Compound; System; Theory; Remark; Result
amorphous SiO2 with 4.1 OH per nm²; "trimethylgallium adsorbed on a full inhibitor layer of (dimethylamino)trimethylsilane (bound by SiMe3(NMe2) + H* → SiC3H9* + C2H7N; 2.8 per nm²), 1.45 nm² cell, gas at 10 Pa"; transition-state theory on r²SCAN+rVV10; "not checked against measurements; one patch of a glass that a learned potential made; the slab has a lower form; with estimated vibrations"; log10(θ) at adsorption-desorption equilibrium for the intact molecule, 250 °C, reactions ignored -7.8
bare Cu(111) surface; "HfCl4 adsorbed on a full inhibitor layer of 1-hexene (bound by BuCHCH2 → C6H11* + ½ H2; 2.7 per nm²), less one molecule per cell,, lateral cell area 1.48 nm², under 10 Pa of gas"; transition-state theory on rev-vdW-DF2//r²SCAN+rVV10; "not checked against measurements; the inhibitors move aside, over an unknown barrier; with estimated vibrations"; log10(θ) at adsorption-desorption equilibrium for the intact molecule, 250 °C, reactions ignored -2.1
a-HfO2 with a surface OH coverage of 6.7 per nm²; "tetrakis(dimethylamido)hafnium adsorbed on a full inhibitor layer of (3-aminopropyl)triethoxysilane (bound by APTES + H* → SiC7H18NO2* + C2H6O; 1.7 per nm²), lateral cell area 1.19 nm², under 10 Pa of gas"; transition-state theory on ωB97M-V//r²SCAN+rVV10; "not checked against measurements; one patch of a glass that a learned potential made; with estimated vibrations"; log10(θ) at adsorption-desorption equilibrium for the intact molecule, 250 °C, reactions ignored -6.1
bare W(110); "bis(tert-butylimido)bis(dimethylamido)molybdenum adsorbed on a full inhibitor layer of butanethiol (bound by BuSH → C4H9S* + ½ H2; 6.1 per nm²), 1.48 nm² cell, gas at 10 Pa"; transition-state theory on r²SCAN+rVV10; "not checked against measurements; with estimated vibrations"; log10(θ) at adsorption-desorption equilibrium for the intact molecule, 250 °C, reactions ignored -11.1
non-crystalline Al2O3 with an areal fluorine density of 7.2 atoms nm⁻²; "HfCl4 adsorbed on a full inhibitor layer of (dimethylamino)trimethylsilane (bound by SiMe3(NMe2) → SiMe3(NMe2)*; 0.9 per nm²), lateral cell area 1.11 nm², under 10 Pa of gas"; transition-state theory on r²SCAN+rVV10; "not checked against measurements; one patch of a glass that a learned potential made; the slab has a lower form; with estimated vibrations"; log10(θ) at adsorption-desorption equilibrium for the intact molecule, 250 °C, reactions ignored -0.5
amorphous TiO2 with 4.1 OH per nm² after RuCpEt(CO)2 chemisorption by O-H* + RuCpEt(CO)2 → O-Ru(C5H5)(CO)2* + C2H6; H2 adsorbed, lateral cell area 1.46 nm², under 10 Pa of gas; transition-state theory on rev-vdW-DF2//r²SCAN+rVV10; "not checked against measurements; one patch of a glass that a learned potential made"; log10(θ) at adsorption-desorption equilibrium for the intact molecule, 250 °C, reactions ignored -8.1
bare Ru(10-10); "tetrakis(dimethylamido)hafnium adsorbed on a full inhibitor layer of aniline (bound by aniline → C6H6N* + ½ H2; 3.3 per nm²), 0.92 nm² cell, gas at 10 Pa"; transition-state theory on rev-vdW-DF2//r²SCAN+rVV10; "not checked against measurements; crowded by its periodic images; its electronic state is in doubt; r2SCAN+rVV10's magnetism here may be an artefact; with estimated vibrations"; log10(θ) at adsorption-desorption equilibrium for the intact molecule, 250 °C, reactions ignored -7.7
TiN(111), with a full layer of O in the places of the next N, and H on one O in three, carrying the product of O-H* + RuCpEt(CO)2 → O-RuEt(CO)2* + CpH; H2 adsorbed, 0.93 nm² cell, gas at 10 Pa; transition-state theory on rev-vdW-DF2//r²SCAN+rVV10; "not checked against measurements; the precursor's own reaction is doubtful"; log10(θ) at adsorption-desorption equilibrium for the intact molecule, 250 °C, reactions ignored -7.7
bare Mo(110); "MoF6 adsorbed on a full inhibitor layer of trimethoxy(propyl)silane (bound by Si(nPr)(OMe)3 → SiC5H13O2* + CH2O* + ½ H2; 2.0 per nm²), 1.54 nm² cell, gas at 10 Pa"; transition-state theory on optB88-vdW//r²SCAN+rVV10; "not checked against measurements; it binds more strongly between the inhibitors; the adsorbed precursor is ionized, so this holds only at about one per cell; with estimated vibrations"; log10(θ) at adsorption-desorption equilibrium for the intact molecule, 400 °C, reactions ignored 0.0
bare C54-TiSi2(001); "H2O adsorbed on a full inhibitor layer of acetic acid (bound by AcOH → C2H3O2* + H*; 3.2 per nm²), 1.57 nm² cell, gas at 10 Pa"; transition-state theory on optB88-vdW//r²SCAN+rVV10; "r2SCAN+rVV10 missed its lab check on layers' densities and losses; includes a rearrangement of the surface; the slab has a lower form"; log10(θ) at adsorption-desorption equilibrium for the intact molecule, 250 °C, reactions ignored -4.7
clean CoSi2(111) terminated by a Si-Co-Si trilayer; "tricarbonyl(trimethylenemethane)ruthenium adsorbed on a full inhibitor layer of (dimethylamino)trimethylsilane (bound by SiMe3(NMe2) → SiC5H14N* + H*; 2.7 per nm²), less one molecule per cell,, lateral cell area 1.10 nm², under 10 Pa of gas"; transition-state theory on r²SCAN+rVV10; "not checked against measurements; with estimated vibrations"; log10(θ) at adsorption-desorption equilibrium for the intact molecule, 250 °C, reactions ignored -7.7
Si(100)(2×1) saturated with one OH/H pair per dimer (all OH on one side of the row); "MoCl5 adsorbed on a full inhibitor layer of (dimethylamino)trimethylsilane (bound by SiMe3(NMe2) + H* → SiC3H9* + C2H7N; 3.4 per nm²), lateral cell area 1.18 nm², under 10 Pa of gas"; transition-state theory on rev-vdW-DF2//r²SCAN+rVV10; "not checked against measurements; with estimated vibrations"; log10(θ) at adsorption-desorption equilibrium for the intact molecule, 400 °C, reactions ignored -9.0
bare Ir(111) surface; "HfCl4 adsorbed on a full inhibitor layer of aniline (bound by aniline → aniline*; 1.3 per nm²), lateral cell area 1.59 nm², under 10 Pa of gas"; transition-state theory on r²SCAN+rVV10; "not checked against measurements; with estimated vibrations"; log10(θ) at adsorption-desorption equilibrium for the intact molecule, 250 °C, reactions ignored 0.0
amorphous Si3N4, surface groups: 4.3 NH2/nm² + 4.3 NH/nm²; "tricarbonyl(trimethylenemethane)ruthenium adsorbed on a full inhibitor layer of octylphosphonic acid (bound by OctPO3H2 + NH2* → PC8H18O3* + NH3; 4.3 per nm²), less one molecule per cell,, lateral cell area 1.16 nm², under 10 Pa of gas"; transition-state theory on r²SCAN+rVV10; "not checked against measurements; energies may be too low, as the slab itself rearranged; one patch of a glass that a learned potential made; the reference layer relaxed to a lower form; the slab has a lower form; with estimated vibrations"; log10(θ) at adsorption-desorption equilibrium for the intact molecule, 250 °C, reactions ignored -7.7
bare Rh(111) surface; "tetrakis(dimethylamido)hafnium adsorbed on a full inhibitor layer of butanethiol (bound by BuSH → C4H9S* + ½ H2; 7.0 per nm²), lateral cell area 0.99 nm², under 10 Pa of gas"; transition-state theory on r²SCAN+rVV10; "not checked against measurements; r2SCAN+rVV10's magnetism here may be an artefact; with estimated vibrations"; log10(θ) at adsorption-desorption equilibrium for the intact molecule, 250 °C, reactions ignored -10.9
bare Co(0001) surface; "MoCl5 adsorbed on a full inhibitor layer of trimethoxy(propyl)silane (bound by Si(nPr)(OMe)3 → SiC6H15O3* + ½ H2; 1.4 per nm²), less one molecule per cell,, lateral cell area 1.47 nm², under 10 Pa of gas"; transition-state theory on r²SCAN+rVV10; "not checked against measurements; with estimated vibrations"; log10(θ) at adsorption-desorption equilibrium for the intact molecule, 400 °C, reactions ignored 0.0
bare W-terminated WC(0001); "MoO2Cl2 adsorbed on a full inhibitor layer of (dimethylamino)trimethylsilane (bound by SiMe3(NMe2) → SiC4H12N* + CH3*; 1.1 per nm²), lateral cell area 0.88 nm², under 10 Pa of gas"; transition-state theory on r²SCAN+rVV10; "not checked against measurements; with estimated vibrations"; log10(θ) at adsorption-desorption equilibrium for the intact molecule, 400 °C, reactions ignored 0.0
hydroxylated rutile SnO2(110), with 4.7 terminal OH and 4.7 bridging OH per nm²; "bis(ethylcyclopentadienyl)ruthenium adsorbed on a full inhibitor layer of (dimethylamino)trimethylsilane (bound by SiMe3(NMe2) + H* → SiC3H9* + C2H7N; 2.3 per nm²), less one molecule per cell,, 1.29 nm² cell, gas at 10 Pa"; transition-state theory on rev-vdW-DF2//r²SCAN+rVV10; "not checked against measurements; sensitive to the slab's thickness; with estimated vibrations"; log10(θ) at adsorption-desorption equilibrium for the intact molecule, 250 °C, reactions ignored -6.4
clean TiC(100) surface; (cyclopentadienyl)tris(dimethylamido)hafnium adsorbed, lateral cell area 1.21 nm², under 10 Pa of gas; transition-state theory on r²SCAN+rVV10; not checked against measurements; log10(θ) at adsorption-desorption equilibrium for the intact molecule, 250 °C, reactions ignored -4.6
hydroxylated monoclinic ZrO2(-111), with 4.5 bridging OH per nm², carrying the product of O-H* + RuCpEt(CO)2 → O-RuEt(CO)2* + CpH; H2 adsorbed, lateral cell area 1.33 nm², under 10 Pa of gas; transition-state theory on ωB97M-V//r²SCAN+rVV10; "not checked against measurements; the reference surface relaxed to a lower form"; log10(θ) at adsorption-desorption equilibrium for the intact molecule, 250 °C, reactions ignored -7.3